Simulation summary

r²SCAN predicts that Sc3PdAg3O8 in C2/m, no. 12 has a theoretical width of the largest electronic gap close to EF of 1.245 eV and a theoretical E_gap (HOMO-LUMO) of 1.245 eV.
r²SCAN gives a Ni-on-Li substitution (site 1 of 2) in lithium hexafluoroplumbate (Li2PbF6) in R3, no. 146 (1-in-8 replacement) (remark: doubtful: the moment doesn't fit the electron count, so bands are partly filled on this k-mesh) a theoretical width of the largest electronic gap close to EF of 1.289 eV and a theoretical E_gap (HOMO-LUMO) of 0.000 eV.
HSE06+D3(BJ) gives a 2D slab of TaPdTe2 in P2_1/c, no. 14 (1L nanosheet) a WF of 4.47 eV.
rev-vdW-DF2 gives orthorhombic copper germanate an electronic DOS in a window of about ±0.4 eV centered on the Fermi energy of 0.216 states/eV per atom, a degree of spin polarisation around EF of -39.27 % and a max. atomic spin moment ms of 0.584 μB.
GGA-PBEsol gives a (001)-oriented MnPd10 surface in C2/m, no. 12 (5.9 Å thick) an average nearest-neighbor distance of 2.625 angstrom, a slab thickness between the outermost nuclei of 4.970 angstrom and a separation of the closest pair of atoms of 2.549 angstrom.
optPBE-vdW predicts that the neutral Ni vacancy in CeNiSb2 in P4/nmm, no. 129 (pure-element reservoirs, 32-atom supercell) (remark: doubtful: it includes the strain energy of another functional's geometry) has an E_form of 0.19 eV.
BEEF-vdW predicts that a (110)-oriented Hf3ZrRh2 surface in P4/mmm, no. 123 (4.6 Å thick) (remark: doubtful: it includes the strain energy of another functional's geometry) has a γ_surf of 1.68 J/m2.
r²SCAN+rVV10+SOC gives the (100) surface of BaCrO4 in Pnma (13.5 Å film) (remark: doubtful: it includes the strain energy of another functional's geometry) a γ_surf of 0.67 J/m2.
GGA-PBEsol gives a (110)-oriented LaYAgCu surface in F-43m, no. 216 (5.1 Å thick) a WF of 2.93 eV.
BEEF-vdW predicts that Sc5HfN6 in C2/m (remark: doubtful: it includes the strain energy of another functional's geometry) has an enthalpy of formation of -1.92 eV per atom.
GGA-PBEsol predicts that Mg2LaPt2 in I4/mmm (remark: without LO-TO splitting) has a highest optical phonon frequency at Γ of 331 1/cm.
OFR2 predicts that a Cd-on-Al substitution in CaMgAl4 in F-43m, no. 216 (25% Cd doping) has an electronic DOS in a window of about ±0.4 eV centered on the Fermi energy of 0.506 states/eV per atom.
r²SCAN gives Ag substituting for Ir in Ba6IrPt2 in R-3 (1 in 4) an electronic DOS in a window of about ±0.4 eV centered on the Fermi energy of 0.646 states/eV per atom.
PBEsol+SOC gives the neutral Sb vacancy in CoNi2InSb in P-6m2, no. 187 (30-site supercell) an electronic DOS in a window of about ±0.4 eV centered on the Fermi energy of 0.925 states/eV per atom, a total spin magnetic moment of the cell of 5.067 μB, a max. atomic spin moment ms of 1.670 μB and a magnitude of the largest atomic orbital magnetic moment of 0.099 μB.
GGA-PBEsol predicts that the (010) surface of NaC in Immm (13.5 Å film) has an EA of 2.23 eV.
optB88-vdW predicts that neutral H in an interstitial position in CdZn4S5 in Cm, no. 8 (pure-element reservoirs, 30-atom supercell) (remark: doubtful: it includes the strain energy of another functional's geometry) has an E_form of 2.36 eV.